Calculations on the fcc Ni(111) surface (t_film = 6.1 Å) with EAM (force field) yield a surface energy σ of 1.79 J/m^2. In experiments on Ni (Fm-3m), the mean surface energy is 1.86 J/m² (in ultra high vacuum or helium).
With PBEsol, we obtain for the orthorhombic NiSi2Ti(100) surface (space group Pmn21) (t_film = 7.6 Å) a surface energy σ of 1.63 J/m^2.
Calculations on the cubic Ag2O(111) surface (space group Pn-3m) (t_film = 10.9 Å) with PBEsol yield a surface energy σ of 0.59 J/m^2.
With r²SCAN, we obtain for the rhombohedral As3Sn4(10-11) surface (space group R-3m) (t_film = 10.7 Å) (remark: doubtful: it includes the strain energy of another functional's geometry) a surface energy σ of 0.50 J/m^2.
Calculations on the rhombohedral AsK4PZn(11-20) surface (space group R3m) (t_film = 14.1 Å) with MACE-MPA-0 (machine-learned potential) yield a surface energy σ of 0.28 J/m^2.
Calculations on the anti-NiAs-type NNb(10-10) surface (t_film = 7.7 Å) with PBE yield a surface energy σ of 2.15 J/m^2.
Calculations on the hexagonal GeSn(11-20) surface (space group P63/mmc) (t_film = 6.2 Å) with r²SCAN (remark: doubtful: it includes the strain energy of another functional's geometry) yield a surface energy σ of 0.54 J/m^2.
Calculations on the cubic B6Th(311) surface (space group Pm-3m) (t_film = 3.7 Å) with PBEsol yield a surface energy σ of 2.44 J/m^2.